DFT results

W2AlB2 (P4/mbm, tetragonal) by the Boltzmann equation for a metal (r²SCAN, scaled by Ziman's formula, with PBEsol's spin-orbit correction) => phonon contribution to the resistivity at 77 K from Ziman's formula with the r2SCAN functional and any spin-orbit coupling (SOC) correction 1.59 micro-ohm cm
Ta5Rh (C2/m, monoclinic) by the Boltzmann equation for a metal (r²SCAN, scaled by Ziman's formula, with PBEsol's spin-orbit correction) => phonon contribution to the resistivity at 77 K from Ziman's formula with the r2SCAN functional and any spin-orbit coupling (SOC) correction 2.43 micro-ohm cm
MgPt7 (Fm-3m) by the Boltzmann equation for a metal (r²SCAN, scaled by Ziman's formula, with PBEsol's spin-orbit correction) => phonon contribution to the resistivity at 77 K from Ziman's formula with the r2SCAN functional and any spin-orbit coupling (SOC) correction 3.26 micro-ohm cm
TlCu4S3 (P4/mmm, tetragonal) by the Boltzmann equation for a metal (r²SCAN, scaled by Ziman's formula, with PBEsol's spin-orbit correction) => phonon contribution to the resistivity at 77 K from Ziman's formula with the r2SCAN functional and any spin-orbit coupling (SOC) correction 20.23 micro-ohm cm
ordered Hf0.125Zr0.875 (P-6m2, hexagonal), spin-orbit: if heavy by the Boltzmann equation for a metal (r²SCAN, scaled by Ziman's formula, with PBEsol's spin-orbit correction) => phonon contribution to the resistivity at 77 K from Ziman's formula with the r2SCAN functional and any spin-orbit coupling (SOC) correction 8.26 micro-ohm cm
Y5Ni2Bi (I4/mcm, tetragonal) by the Boltzmann equation for a metal (r²SCAN, scaled by Ziman's formula, with PBEsol's spin-orbit correction) => phonon contribution to the resistivity at 77 K from Ziman's formula with the r2SCAN functional and any spin-orbit coupling (SOC) correction 58.86 micro-ohm cm
NiIrP (F-43m) by the Boltzmann equation for a metal (r²SCAN, scaled by Ziman's formula, with PBEsol's spin-orbit correction) => phonon contribution to the resistivity at 77 K from Ziman's formula with the r2SCAN functional and any spin-orbit coupling (SOC) correction 1.67 micro-ohm cm
NbW2B4 (Immm) by the Boltzmann equation for a metal (r²SCAN, scaled by Ziman's formula, with PBEsol's spin-orbit correction) => phonon contribution to the resistivity at 77 K from Ziman's formula with the r2SCAN functional and any spin-orbit coupling (SOC) correction 2.02 micro-ohm cm
Ta4MoC4 (I4/m, tetragonal) by the Boltzmann equation for a metal (r²SCAN, scaled by Ziman's formula, with PBEsol's spin-orbit correction) => phonon contribution to the resistivity at 77 K from Ziman's formula with the r2SCAN functional and any spin-orbit coupling (SOC) correction 3.80 micro-ohm cm
Na5Sn2 (R-3m, rhombohedral) by the Boltzmann equation for a metal (r²SCAN, scaled by Ziman's formula, with PBEsol's spin-orbit correction) => phonon contribution to the resistivity at 77 K from Ziman's formula with the r2SCAN functional and any spin-orbit coupling (SOC) correction 7.45 micro-ohm cm
Sr2PtGa (Amm2, orthorhombic), spin-orbit: if heavy by the Boltzmann equation for a metal (r²SCAN, scaled by Ziman's formula, with PBEsol's spin-orbit correction) => phonon contribution to the resistivity at 77 K from Ziman's formula with the r2SCAN functional and any spin-orbit coupling (SOC) correction 6.82 micro-ohm cm
Sc2SbO (Pmmn, orthorhombic) by the Boltzmann equation for a metal (r²SCAN, scaled by Ziman's formula, with PBEsol's spin-orbit correction) => phonon contribution to the resistivity at 77 K from Ziman's formula with the r2SCAN functional and any spin-orbit coupling (SOC) correction 5.09 micro-ohm cm
Zr4AsTe5 (C2/m, monoclinic), spin-orbit: if heavy by the Boltzmann equation for a metal (r²SCAN, scaled by Ziman's formula, with PBEsol's spin-orbit correction) => phonon contribution to the resistivity at 77 K from Ziman's formula with the r2SCAN functional and any spin-orbit coupling (SOC) correction 34.60 micro-ohm cm
Ta3S2 (I4/mmm, tetragonal) by the Boltzmann equation for a metal (r²SCAN, scaled by Ziman's formula, with PBEsol's spin-orbit correction) => phonon contribution to the resistivity at 77 K from Ziman's formula with the r2SCAN functional and any spin-orbit coupling (SOC) correction 6.16 micro-ohm cm
Hf4Al3 (P6/mmm, hexagonal) by the Boltzmann equation for a metal (r²SCAN, scaled by Ziman's formula, with PBEsol's spin-orbit correction) => phonon contribution to the resistivity at 77 K from Ziman's formula with the r2SCAN functional and any spin-orbit coupling (SOC) correction 3.59 micro-ohm cm
PdAu3 (I4/mmm, tetragonal) by the Boltzmann equation for a metal (r²SCAN, scaled by Ziman's formula, with PBEsol's spin-orbit correction) => phonon contribution to the resistivity at 77 K from Ziman's formula with the r2SCAN functional and any spin-orbit coupling (SOC) correction 0.55 micro-ohm cm
Pt8Zn (I4/mmm, tetragonal) by the Boltzmann equation for a metal (r²SCAN, scaled by Ziman's formula, with PBEsol's spin-orbit correction) => phonon contribution to the resistivity at 77 K from Ziman's formula with the r2SCAN functional and any spin-orbit coupling (SOC) correction 3.77 micro-ohm cm
AuI2 (C2/m, monoclinic) by the Boltzmann equation for a metal (r²SCAN, scaled by Ziman's formula, with PBEsol's spin-orbit correction) => phonon contribution to the resistivity at 77 K from Ziman's formula with the r2SCAN functional and any spin-orbit coupling (SOC) correction 23.15 micro-ohm cm
Sn5Te6 (C2/m) by the Boltzmann equation for a metal (r²SCAN, scaled by Ziman's formula, with PBEsol's spin-orbit correction) => phonon contribution to the resistivity at 77 K from Ziman's formula with the r2SCAN functional and any spin-orbit coupling (SOC) correction 32.16 micro-ohm cm
silver tin diselenide (R-3m, rhombohedral) by the Boltzmann equation for a metal (r²SCAN, scaled by Ziman's formula, with PBEsol's spin-orbit correction) => phonon contribution to the resistivity at 77 K from Ziman's formula with the r2SCAN functional and any spin-orbit coupling (SOC) correction 7.12 micro-ohm cm
Pd5HgZn2 (I4/mmm, tetragonal) by the Boltzmann equation for a metal (r²SCAN, scaled by Ziman's formula, with PBEsol's spin-orbit correction) => phonon contribution to the resistivity at 77 K from Ziman's formula with the r2SCAN functional and any spin-orbit coupling (SOC) correction 1.56 micro-ohm cm
Sc6Sb5Te (P4/mmm, tetragonal), spin-orbit: if heavy by the Boltzmann equation for a metal (r²SCAN, scaled by Ziman's formula, with PBEsol's spin-orbit correction) => phonon contribution to the resistivity at 77 K from Ziman's formula with the r2SCAN functional and any spin-orbit coupling (SOC) correction 3.81 micro-ohm cm
Pt3Cu4Zn (Immm, orthorhombic) by the Boltzmann equation for a metal (r²SCAN, scaled by Ziman's formula, with PBEsol's spin-orbit correction) => phonon contribution to the resistivity at 77 K from Ziman's formula with the r2SCAN functional and any spin-orbit coupling (SOC) correction 1.63 micro-ohm cm
Hf3N (P6322) by the Boltzmann equation for a metal (r²SCAN, scaled by Ziman's formula, with PBEsol's spin-orbit correction) => phonon contribution to the resistivity at 77 K from Ziman's formula with the r2SCAN functional and any spin-orbit coupling (SOC) correction 13.21 micro-ohm cm
Ta3SiC2 (P63/mmc, hexagonal) by the Boltzmann equation for a metal (r²SCAN, scaled by Ziman's formula, with PBEsol's spin-orbit correction) => phonon contribution to the resistivity at 77 K from Ziman's formula with the r2SCAN functional and any spin-orbit coupling (SOC) correction 8.76 micro-ohm cm
Ta5Mo3 (P4/mmm, tetragonal) by the Boltzmann equation for a metal (r²SCAN, scaled by Ziman's formula, with PBEsol's spin-orbit correction) => phonon contribution to the resistivity at 77 K from Ziman's formula with the r2SCAN functional and any spin-orbit coupling (SOC) correction 1.90 micro-ohm cm
K3Au7 (Cmmm, orthorhombic) by the Boltzmann equation for a metal (r²SCAN, scaled by Ziman's formula, with PBEsol's spin-orbit correction) => phonon contribution to the resistivity at 77 K from Ziman's formula with the r2SCAN functional and any spin-orbit coupling (SOC) correction 7.93 micro-ohm cm
LiOsGe4 (I4/mcm, tetragonal) by the Boltzmann equation for a metal (r²SCAN, scaled by Ziman's formula, with PBEsol's spin-orbit correction) => phonon contribution to the resistivity at 77 K from Ziman's formula with the r2SCAN functional and any spin-orbit coupling (SOC) correction 10.64 micro-ohm cm
ordered Ta1.5Nb0.5Se (P4mm, tetragonal) by the Boltzmann equation for a metal (r²SCAN, scaled by Ziman's formula, with PBEsol's spin-orbit correction) => phonon contribution to the resistivity at 77 K from Ziman's formula with the r2SCAN functional and any spin-orbit coupling (SOC) correction 26.69 micro-ohm cm
ordered Hf0.8Zr0.2C (I4/m, tetragonal) by the Boltzmann equation for a metal (r²SCAN, scaled by Ziman's formula, with PBEsol's spin-orbit correction) => phonon contribution to the resistivity at 77 K from Ziman's formula with the r2SCAN functional and any spin-orbit coupling (SOC) correction 1.03 micro-ohm cm
Ba2Ga3Sn (P3m1), spin-orbit: if heavy by the Boltzmann equation for a metal (r²SCAN, scaled by Ziman's formula, with PBEsol's spin-orbit correction) => phonon contribution to the resistivity at 77 K from Ziman's formula with the r2SCAN functional and any spin-orbit coupling (SOC) correction 21.10 micro-ohm cm
ZrTa2B4 (Immm, orthorhombic) by the Boltzmann equation for a metal (r²SCAN, scaled by Ziman's formula, with PBEsol's spin-orbit correction) => phonon contribution to the resistivity at 77 K from Ziman's formula with the r2SCAN functional and any spin-orbit coupling (SOC) correction 1.06 micro-ohm cm